monoclinic cobalt monogermanide, (100) surface plane, 5.7 Å film; MS2 (remark: doubtful: it includes the strain energy of another functional's geometry); surface energy: 2.16 J/m2
Hf$_{3}$TiC$_{4}$ (P4/mmm), (110) surface plane, 9.1 Å film; GGA-PBEsol; surface energy: 1.90 J/m2
ZrTiGe2Si2 (C2), (100) surface, 6.6 Å film; PET-OMAD-S (machine-learned potential); surface energy: 1.66 J/m2
MgAl$_{4}$ (P$\bar{1}$), (010) surface plane, 14.1 Å film; DFT-LDA (remark: doubtful: it includes the strain energy of another functional's geometry); surface energy: 1.03 J/m2
LiIrGa2 (Fm-3m), (110) surface, 8.5 Å film; GGA-PBEsol; surface energy: 1.15 J/m2
C1b MnPtSb, (110) surface plane, 4.4 Å film; BLYP (remark: doubtful: it includes the strain energy of another functional's geometry); surface energy: 0.71 J/m2
Si$_{3}$C$_{2}$Ge (I$\bar{4}$m2), (100) surface plane, 9.8 Å film; MACE-MPA-0 (machine-learned potential); surface energy: 1.47 J/m2
Mn2Fe3 (Immm), (001) surface, 6.3 Å film; MEAM (force field); surface energy: 2.12 J/m2
TiMoN2O2 (C2/m), (001) surface, 18.9 Å film; optB88-vdW (remark: doubtful: it includes the strain energy of another functional's geometry); surface energy: 0.83 J/m2
HfSiO4 (Cmmm), (010) surface, 13.0 Å film; SCAN (remark: doubtful: it includes the strain energy of another functional's geometry); surface energy: 1.45 J/m2
CoPd (Pmmn), (100) surface, 4.0 Å film; PET-OMat-S (machine-learned potential); surface energy: 1.81 J/m2
TiMo$_{4}$ (I4/m), (110) surface plane, 10.0 Å film; GGA-PBE; surface energy: 3.12 J/m2
dicopper antimonide (P4/nmm), (100) surface plane, 6.1 Å film; revPBE (remark: doubtful: it includes the strain energy of another functional's geometry); surface energy: 0.71 J/m2
SnSi$_{2}$ (I4/mmm), (110) surface plane, 9.4 Å film; GGA-PBEsol; surface energy: 0.68 J/m2
MgCdZn2S4 (P3m1), (11-20) surface, 5.9 Å film; PET-OMat-S (machine-learned potential); surface energy: 0.39 J/m2
MnP-type WP (Pnma), (001) surface, 12.5 Å film; r2SCAN meta-GGA; surface energy: 2.30 J/m2